Simulation summary

| Formula | Space group | Case | Functional | Remark | Result |
|---|---|---|---|---|---|
| SiH3SiH2 adsorbed on Ru(0001) precovered with 5.9 Cl per nm² | - | 1.02 nm² cell | optB88-vdW//rev-vdW-DF2 | the same calculation in rev-vdW-DF2 missed its lab check on clean surfaces; an adsorbate has partly split; an adsorbed state may be short-lived | adsorption energy relative to that on the clean surface (positive = destabilized) 1.66 eV |
| breakdown of RhCl(PF3)2* into RhCl(PF3)* and PF3* on an Rh(211) surface carrying a preadsorbed O layer of 7.9 atoms per nm² | - | cell cross-section 1.78 nm^2 | harmonic transition-state theory on RPBE//rev-vdW-DF2 | the surface itself rearranges; the layer rearranges into a higher form than its reference, and a lower one may exist; it may split as it lands; the barrier may be far too high, as the path may not begin at the reactant's lowest pose; may be too fast, as any rise to the separated fragments isn't counted | log₁₀ of the forward rate constant kf (s⁻¹) at 200 °C 3.0; log₁₀ of the forward rate constant kf (s⁻¹) at 300 °C 4.6; log₁₀ of the forward rate constant kf (s⁻¹) at 400 °C 5.7 |
| GaInO4Zn | P2/m | Mg–W complex (MgZn–WIn), Ga and Zn ordered in rows, charge +2, spin 1/2, on the In site with 6 O at a mean 2.19 Å, about C1 symmetry, nucleus: Zn with 4 O at 1.96 to 2.06 Å, 3.57 Å from the atom with the most spin | r2SCAN on HSE06 geometries | sensitive to the k-mesh; the isotropic part lacks core polarization | ⁶⁷Zn isotropic hyperfine interaction A_iso 4.55 MHz; axial hyperfine parameter b(⁶⁷Zn) (where A∥ = a + 2b) 0.28 MHz |
| H-terminated Si(100)-(2×1) (one H per dimer atom) | - | etch step (*Si)2(*SiH)Si• + XeF2(g) → (*Si)2(*SiH)SiF + XeF(g) (the dangling bond taking F from XeF2), supercell cross-section 1.18 nm² | RPBE//r2SCAN+rVV10 | not checked against measurements; other bonds change too | ΔE_rxn with reactants and products at infinite separation -2.99 eV; E(adsorbed products) − E(separated reactants) -5.44 eV; desorption energy of the gas-phase product 2.45 eV |
| a-In-Zn-O (cation ratio In:Zn = 2:1) | - | O atom (bonded to 3 In and 1 Zn at 1.96 to 2.42 Å), quenched sample no. 8, free of defects | r2SCAN | such values missed their lab check; a learned potential made the glass; the sign means little, as η is near 1 | NQCC C_Q for ¹⁷O -2.52 MHz; asymmetry parameter η of the electric field gradient tensor 0.93 |
| hydroxylated monoclinic HfO2(-111), with 2.3 terminal OH, 2.3 bridging OH and 2.3 H2O per nm² | - | recoil ejection of H from the surface, 5.961 eV H recoil perpendicular to and away from the surface, outermost site, 1 H–O surface bond, cell area 1.31 nm², 0 K, one run | r2SCAN molecular dynamics | - | magnetisation integrated within the H's atomic spheres at t = 1.68 fs 0.00 μB; magnetisation integrated within the H's atomic spheres at t = 3.88 fs 0.00 μB; magnetisation integrated within the H's atomic spheres at t = 7.79 fs 0.32 μB; magnetisation integrated within the H's atomic spheres at t = 14.72 fs 0.38 μB; magnetisation integrated within the H's atomic spheres at t = 22.02 fs 0.38 μB; magnetisation integrated within the H's atomic spheres at t = 29.37 fs 0.38 μB |
| the aqueous cleavage of the Si-H bond of SiH2(NH2)-H (a cluster model of hydrogen-rich nitride or polysilazane) by OH⁻ | - | 3 further explicit waters, etchant at 1 mol/L, an alternative to the lowest path found, associative path | ωB97M-V/SMD//B3LYP-D4 | this method missed its lab check | ΔG‡(25 °C, largest rise from reactants or any earlier minimum) 63.5 kJ mol⁻¹ |
| monoclinic Ga2O3 | - | C–Cl complex (CO–ClO), charge 0, spin 1/2, on the O site with 3 Ga at a mean 1.91 Å and the O site with 4 Ga at a mean 2.01 Å, about Cs symmetry, nucleus: O with 3 Ga at 1.83 to 1.96 Å, 2.98 Å from the atom with the most spin, mean of 2 alike | r2SCAN on HSE06 geometries | this charge is never the stable one; in a test radical the isotropic part was over 25% off the all-electron value | isotropic hyperfine interaction with the oxygen-17 nucleus -25.5 MHz; anisotropic ¹⁷O hyperfine coupling constant b (A∥ = a + 2b) -6.71 MHz |
| In2O3 (Ia-3) with Ce on 3.12% of the In sites (9.5×10²⁰ cm⁻³) | - | periodic array of neutral dopants, site beside 6 O, at the undoped r2SCAN lattice, site symmetry 2, no spin-orbit coupling | r2SCAN | not checked against measurements; another form is close in energy, and other methods may prefer it; dopant states pin the Fermi level, so the carrier count is an estimate | mean energy of the minority-spin Ce f level in the conduction band (above the valence band edge) 3.90 eV; bottom of the minority-spin Ce f level in the conduction band (above the valence band edge) 3.64 eV; top of the minority-spin Ce f level in the conduction band (above the valence band edge) 4.22 eV; filling of the minority-spin Ce f level in the conduction band 0.0 %; share on Ce of the minority-spin Ce f level in the conduction band 86 % |
| N vacancy near the interface of a SiO2 layer on the polar faces of Al0.25Ga0.75N | - | 3.9 Å into the Al0.25Ga0.75N from interface 1, the metal face, (0001), of Al0.25Ga0.75N against SiO2, at a site bonded to 2 Al + 2 Ga | HSE06 | one site in one model; includes a wider rearrangement of the stack; this method missed its lab check; includes rebonding | vertical CTL from q = 0 to q = -1 with respect to the Al0.25Ga0.75N VBM 4.19 eV; relaxation energy after the vertical transition from charge 0 to -1 0.77 eV; vertical CTL from q = -1 to q = 0 with respect to the Al0.25Ga0.75N VBM 2.49 eV; relaxation energy after the vertical transition from charge -1 to 0 0.93 eV; mass-weighted displacement ΔQ between charge states 0 and -1 30.9 amu^½ Å |
| silanol-terminated SiO2 (α-cristobalite, (101) face) with 4.9 single ≡Si–OH sites per nm² | - | O atom (in C2H6O2Sb; bonded to C and Sb; accepting an H bond from O) of the adsorbed product of the step O-Sb(OEt)2* + H2O → O-Sb(OH)(OEt)* + EtOH (earlier: Sb(OEt)3 binds at O-H and loses OEt as EtOH), adsorption density 0.61 nm⁻² | r2SCAN+rVV10 | the product may have lower forms | O-C bond distance 1.44 angstrom; O-Sb bond distance 1.96 angstrom; r(H···A) as hydrogen-bond acceptor from O–H 1.81 angstrom; height above the topmost non-hydrogen atom of the adsorbate-free surface 1.4 angstrom |
| wurtzite GaN | P63mc | Be–Zn complex (BeGa–ZnGa), spin magnetic moments of 1 and 0 μB in charge states +1 and 0, respectively | HSE06 | one charge is never the lowest (negative U); such values missed their lab check | effective phonon energy ħΩ in charge state +1, along the +1/0 configuration coordinate 50 meV; E_rel (q = 0, from the q = +1 geometry) 1.11 eV; Huang-Rhys parameter for charge state 0, from the relaxed geometry of charge state +1 24; effective phonon energy ħΩ in charge state 0, along the +1/0 configuration coordinate 44 meV; emission FWHM at 0 K for electron capture in charge state +1 0.56 eV |
| pristine Mo(110) slab | - | band of the bend of CH bonded to two C, Mo and Pt (mixed with the rock of CH3 bonded to C; bend of CH bonded to two C and three Mo; one mode per cell) at the reacting site after the step Pt(MeCp)Me3 → Pt(MeCp)Me2* + Me*, supercell cross-section 1.1 nm² | PBEsol | not checked against measurements; other bonds also changed, which the equation doesn't show; the product may have lower forms | IR intensity per cell with the field normal to the surface 2.5 km/mol |
| reaction 1/2 [ScI3]2(g) + 5/2 SiH3CH3(g) → ScSi(s) + 3/2 SiI2(g) + 5/2 H2(g) + 5/2 CH4(g) | - | - | ωB97M(2) with measured sublimation enthalpies and rev-vdW-DF2's formation energy of the solid | the same calculation in ωB97M-V missed its lab check | enthalpy change of the reaction at 298 K 2.77 eV |
| SiH(NMe2)3 adsorbed on Ge(100)-(2×1), with one OH and one H on each dimer, and every OH on the same side of the row | - | molecularly adsorbed at 0.78 per nm² | r2SCAN+rVV10 | at best metastable, as a reacted form is lower in r2SCAN+rVV10 | energy cost of deforming the surface to its adsorbed geometry 0.14 eV; adsorbate deformation energy 0.09 eV; ΔE_int of the deformed adsorbate and slab -1.07 eV; dispersion component of the adsorption energy from the nonlocal correlation functional -0.50 eV |
| amorphous multicomponent oxide with In, Ga and Zn cations in a mole ratio of 2:3:1 | - | O atom (bonded to 1 Ga and 2 Zn; 3.53 Å from the defect) at an O vacancy (charge 0; the missing O was bonded to 1 In and 2 Ga; nearest metals In at 1.3 Å, Ga at 1.8 Å, Ga at 2.4 Å, In at 3.3 Å and Zn at 3.5 Å) | HSE06 on r2SCAN geometries | such values missed their lab check; a learned potential made the glass | NQCC C_Q for ¹⁷O 4.89 MHz |
| entrance-channel complex of the gas-phase Si(OCH3)3(CH2CH2CH3) + SiCl(OSiH3)3 → SiCl(OCH3)2(CH2CH2CH3) + Si(OCH3)(OSiH3)3 reaction | - | singlet; second reactant: a molecular model of a chloride; surface modeled: silica | ωB97X-D3(BJ) | - | Si–O separation for the bond that undergoes scission in the reaction 1.65 angstrom; Mayer bond order of the Si–O bond broken in the reaction 1.10; Si–Cl separation for the bond that undergoes scission in the reaction 2.06 angstrom; Mayer bond order of the Si–Cl bond broken in the reaction 1.10; separation of the silicon and chlorine atoms between which the reaction forms a bond 4.87 angstrom; Mayer bond order of the Si–Cl bond formed in the reaction 0.00 |
| HfO4Zr | Pc | Y–H complex (Y_Zr–H_i), spin state with total moment 1 μB for defect charge -1 and 0 μB for defect charge -2, metastable form of the defect at charge -1 | DD-r2SCAN | one charge is never the lowest (negative U); the host also self-traps holes; such values missed their lab check | FWHM at 0 K of the luminescence from hole capture by a centre of charge -2 0.51 eV |
| zinc-blende BN | - | C–C complex (CN–CN), charge -1, spin 1/2, about C2v symmetry, nucleus: B with 2 N at 1.55 Å and 2 C at 1.62 Å, 1.62 Å from the atom with the most spin | HSE06 | in a test radical the isotropic part was over 25% off the all-electron value | principal ¹¹B hyperfine coupling constant of smallest magnitude 9.14 MHz; intermediate-magnitude principal value of the ¹¹B hyperfine tensor -37.2 MHz; principal ¹¹B hyperfine coupling constant with the largest absolute value -40.3 MHz; core spin-polarisation contribution to the ¹¹B Fermi contact term -20.1 MHz |
| one Pt adatom at the A step of Ni(111), the step with a square microfacet | - | - | transition-state theory on r2SCAN+rVV10 with RPBE's prefactor | this method missed its lab check on barriers; the prefactor is assumed, and may be tenfold off; only a scale, as the barrier is under 3 kT | Γex per path for step descent at 100 °C 8.3e+10 s⁻¹; Γex per path for step descent at 250 °C 1.9e+11 s⁻¹; Γex per path for step descent at 400 °C 3e+11 s⁻¹ |
| reaction Cu(P(CH3)3)(Cp)* → Cu(Cp)* + P(CH3)3* on Cu(111) | - | - | harmonic transition-state theory on RPBE//rev-vdW-DF2 | the reactant is unbound in this method, so this means little | log₁₀ of the forward rate constant kf (s⁻¹) at 200 °C 6.2; log₁₀ of the forward rate constant kf (s⁻¹) at 300 °C 7.1; log₁₀ of the forward rate constant kf (s⁻¹) at 400 °C 7.8 |
| Mg_Al substitutional defect at the coincidence interface between RuAl(110) and O-terminated SiO2(0001) (α-quartz) | - | solute replacing the most open Al atom, one per 1.26 nm², 10:6 surface-cell coincidence, 0° rotation, strain on SiO2 1.1% and -1% | r2SCAN | not checked against measurements; an idealized interface, with no sites tried inside the SiO2; the partner has distorted; may not be fully relaxed; the host has moments that may be an artifact; the interface was relaxed in a higher electronic state | energy of the segregated solute minus that of the solute on a substitutional site in bulk RuAl -0.76 eV |
| pristine Al(111) slab | - | band of the symmetric C-H stretch of CH3 bonded to N (2 modes per cell) at the reacting site before the step SiMe3* → SiMe2* + Me* (earlier: SiMe3(NMe2) dissociates at its bond to NMe2), supercell cross-section 1.1 nm² | r2SCAN+rVV10 | such values missed their lab check in r2SCAN+rVV10 | intensity-weighted average harmonic wavenumber 2969 1/cm; Morse-estimated fundamental ν01 2833 1/cm; ν̃_harm with H replaced by ²H 2131 1/cm |
| zinc-blende ZnS | F-43m | Be on Zn's site | HSE06 | - | only stable charge state 0.00 e |
| a single Au adatom at an A step (with a square microfacet) of Os(0001) | - | - | transition-state theory on RPBE with r2SCAN+rVV10's prefactor | the same calculation in r2SCAN+rVV10 missed its lab check on barriers | terrace hopping rate per path at 25 °C 9e+09 s⁻¹; terrace hopping rate per path at 100 °C 2.3e+10 s⁻¹ |
| reaction Co(acac)3* + H* → Co(acac)2* + Hacac* on Co/Si-terminated CoSi(100) precovered with 10.2 H per nm² | - | 1.56 nm² cell, Hacac: acetylacetone (enol), acac: acetylacetonate | rev-vdW-DF2 | the barrier may be too low, as DFT didn't follow the whole path; DFT didn't follow the whole path | length of the breaking Co-O bond in the transition state 2.01 angstrom; O···H distance in the TS geometry (bond making) 1.32 angstrom; abs(ν_imag) at the TS, rigid slab 1126 1/cm; q_Bader(ads) at the TS -0.82 e; ZPE correction to the forward barrier -0.14 eV |
| β-Si3N4(0001) with 6.0 NH2 and 6.0 NH per nm² | - | band of the symmetric N-H stretch of NH2 bonded to Hf (the lower in wavenumber of 2 such; one mode per cell) at the reacting site after the step N-HfCl2(NH2)* + NH3 → N-HfCl(NH2)2* + HCl (earlier: HfCl4 binds at N-H and loses Cl as HCl, then NH3 replaces the grafted group's Cl with NH2, releasing HCl), 1.5 nm² cell | PBEsol | not checked against measurements; the product may have lower forms; rough, from few k-points | infrared band strength per cell, summed over the two in-plane axes 0.9 km/mol |
| a-In-Ga-O (cation ratio In:Ga = 3:1) | - | O atom (bonded to 2 In and 2 Ga; 3.80 Å from the defect) at interstitial H (charge -1; as H on metal; nearest metals In at 1.7 Å, In at 2.1 Å, In at 2.9 Å, Ga at 3.0 Å and In at 3.6 Å) | r2SCAN | such values missed their lab check; a learned potential made the glass; usually not the lowest form at this charge; includes a lasting rearrangement of the glass | NQCC C_Q for ¹⁷O 3.04 MHz; asymmetry parameter η of the electric field gradient tensor 0.65 |
| 4H-CSi | - | Si–F complex (Si_C–F_i), at the h site of C, total magnetic moment 1 μ_B for q = 0 and 0 μ_B for q = -1 | HISS | one charge is never the lowest (negative U); such values missed their lab check | E_rel (q = 0, from the q = -1 geometry) 0.65 eV; Huang-Rhys parameter for charge state 0, from the relaxed geometry of charge state -1 13; effective phonon energy ħΩ in charge state 0, along the 0/-1 configuration coordinate 48 meV; E_rel (q = -1, from the q = 0 geometry) 0.80 eV; Huang-Rhys parameter for charge state -1, from the relaxed geometry of charge state 0 14; effective phonon energy ħΩ in charge state -1, along the 0/-1 configuration coordinate 54 meV |
| hexagonal La2O3 | - | Fe replacing La (FeLa), charge 0, spin 5/2, about C3v symmetry, nucleus: O with 1 Fe at 1.93 Å and 3 La at 2.37 Å, 1.93 Å from the atom with the most spin | PBEsol on HSE06 geometries | - | isotropic hyperfine interaction with the oxygen-17 nucleus -10.3 MHz; anisotropic ¹⁷O hyperfine coupling constant b (A∥ = a + 2b) -2.49 MHz; ¹⁷O nuclear quadrupole coupling e²Qq/h -2.13 MHz; local spin population from Voronoi analysis 0.229 electrons |
| B2Ti | P6/mmm | one added atom of tungsten, on a Ti site, having kicked out the Ti atom | r2SCAN | - | Bader charge on W 0.96 e; μ(W) 0 μB; relaxation volume 20.7 Å³; shortest W-B interatomic distance 2.32 angstrom; shortest W-Ti interatomic distance 2.48 angstrom |
| cubic O3Y2 | - | N–vacancy complex (NO–VO), charge 0, spin 1/2, about C1 symmetry, nucleus: O with 4 Y at 2.22 to 2.35 Å, 2.22 Å from the atom with the most spin | HSE06 | - | isotropic hyperfine interaction with the oxygen-17 nucleus -13.0 MHz; anisotropic ¹⁷O hyperfine coupling constant b (A∥ = a + 2b) -3.14 MHz; ¹⁷O nuclear quadrupole coupling e²Qq/h 0.78 MHz; ηQ 0.72; local spin population from Voronoi analysis 0.053 electrons; local s-channel spin population (PAW-sphere projection) 0.002 electrons |